Computed values

RhPt2Cu4Ni in I4/mmm, -1.5% biaxial strain in the (001) plane, other dimensions held / PBEsol / density of states within about 0.2 eV of the Fermi level: 1.333 states/eV per atom / energy relative to the unstrained cell: 10.28 meV/atom / mean in-plane stress, positive in tension: -7.838 GPa